When the O vacancy in ScAlTeO₆ (P3̄1c) is calculated with r2SCAN with HSE06 band edges (remark: further charges may be stable), the unpaired electron number in the q = +2 state is 0.00, the unpaired electron number in the q = +1 state is 1 and the unpaired electron number in the q = 0 state is 0.00. We ran r2SCAN with HSE06 band edges on substitutional F on the O site in orthorhombic YAlO₃ (8d: 0.21, 0.54, 0.71) and found that its unpaired electron number in the q = +1 state is 0.00, its unpaired electron number in the q = 0 state is 1 and its unpaired electron number in the q = -1 state is 0.00. When substitutional Mg on the Ac site in Cs₂Ac₂ZrSe₆ (C2/m) is calculated with r2SCAN+rVV10 with HSE06 band edges, the unpaired electron number in the q = +3 state is 0.00, the unpaired electron number in the q = +1 state is 0.00, the unpaired electron number in the q = 0 state is 1 and the unpaired electron number in the q = -1 state is 0.00. When Sr on Hf's site in Sr2Hf3O8 (C2/m) (site 4h at 0 0.26 0.5) is calculated with r2SCAN with HSE06 band edges, the unpaired electron number in the q = -1 state is 1 and the unpaired electron number in the q = -2 state is 0.00. When substitutional N on the O site in RbNa₂BO₃ (Pmmn) (crystallographic site 4f, (x, y, z) = (0.54, 0.25, 0.66)) is calculated with r2SCAN with HSE06 band edges (remark: further charges may be stable), the unpaired electron number in the q = 0 state is 1 and the unpaired electron number in the q = -1 state is 0.00. We ran r2SCAN with HSE06 band edges on W vacancy in Tb3WO6(BO3) (P63) (remark: further charges may be stable) and found that its unpaired electron number in the q = -6 state is 0.00. When a Nb-on-Ta antisite in Li₄Ta₃NbO₁₂ (R3) (site 3a: 0 0 0.39) is calculated with r2SCAN with HSE06 band edges, the unpaired electron number in the q = +3 state is 1, the unpaired electron number in the q = +2 state is 0.00, the unpaired electron number in the q = 0 state is 0.00 and the unpaired electron number in the q = -1 state is 1. We ran r2SCAN with HSE06 band edges on H at an interstitial site in Cu₃VTe₃S (R3m) and found that its unpaired electron number in the q = +1 state is 0.00, its unpaired electron number in the q = 0 state is 1 and its unpaired electron number in the q = -1 state is 0.00. We ran r2SCAN with HSE06 band edges on the Ge vacancy in Ca₂GeSiN₄ (I4̄) (remark: further charges may be stable) and found that its unpaired electron number in the q = +4 state is 0.00, its unpaired electron number in the q = +2 state is 0.00, its unpaired electron number in the q = -3 state is 1 and its unpaired electron number in the q = -4 state is 0.00. We ran r2SCAN with HSE06 band edges on substitutional F on the S site in Cu₂MgTiS₄ (I4̄2m) (remark: further charges may be stable) and found that its unpaired electron number in the q = +1 state is 0.00 and its unpaired electron number in the q = 0 state is 1. We ran r2SCAN+rVV10 with HSE06 band edges on substitutional Nb on the Zr site in 1T-ZrSe₂ and found that its unpaired electron number in the q = +1 state is 0.00, its unpaired electron number in the q = 0 state is 1 and its unpaired electron number in the q = -1 state is 2. When Se vacancy in SrLaAsSe (R3m) is calculated with r2SCAN+rVV10 with HSE06 band edges (remark: further charges may be stable), the unpaired electron number in the q = +2 state is 0.00 and the unpaired electron number in the q = +1 state is 1.